{"formula": "Tl3Sm2HoTe6", "sg": "No. 12", "xc": "r2SCAN+rVV10", "volume [Å³ per atom]": 35}
{"formula": "Rb2AuNbS4", "sg": "Fddd", "xc": "r2SCAN+rVV10", "volume [Å³ per atom]": 28}
{"formula": "Ca2Mg12Pd7", "sg": "No. 174", "xc": "r2SCAN meta-GGA", "volume [Å³ per atom]": 20}
{"formula": "Ca3Mg", "sg": "No. 194", "xc": "r2SCAN meta-GGA", "volume [Å³ per atom]": 37}
{"formula": "Ag2Cu(SeO3)2", "sg": "No. 12", "xc": "r2SCAN+U+rVV10", "volume [Å³ per atom]": 15}
{"formula": "Hf3Nb2Ge3", "sg": "No. 193", "xc": "r2SCAN meta-GGA", "volume [Å³ per atom]": 18}
{"formula": "BaEu(CN2)Br2", "sg": "No. 8", "xc": "r2SCAN meta-GGA", "volume [Å³ per atom]": 25}
{"formula": "CaPdAu2Ga4", "sg": "R-3m", "xc": "r2SCAN meta-GGA", "volume [Å³ per atom]": 19}
{"formula": "YScCu10", "sg": "Pmmm", "xc": "r2SCAN meta-GGA", "volume [Å³ per atom]": 14}
{"formula": "La2CoPdO6", "sg": "No. 14", "xc": "r2SCAN+U", "volume [Å³ per atom]": 12}
{"formula": "FeRhPdPt", "sg": "No. 119", "xc": "r2SCAN meta-GGA", "volume [Å³ per atom]": 14}
{"formula": "ordered Ba2.5Sr2.5In", "sg": "No. 12", "xc": "r2SCAN meta-GGA", "volume [Å³ per atom]": 51}
{"formula": "CeCrN2H", "sg": "P4/mmm", "xc": "r2SCAN meta-GGA", "volume [Å³ per atom]": 10}
{"formula": "NiO2F", "sg": "No. 2", "xc": "r2SCAN+U+rVV10", "volume [Å³ per atom]": 11}
{"formula": "Tl2SeF", "sg": "P4/nmm", "xc": "r2SCAN+rVV10", "volume [Å³ per atom]": 26}
{"formula": "CaVSeO6", "sg": "No. 163", "xc": "r2SCAN meta-GGA", "volume [Å³ per atom]": 12}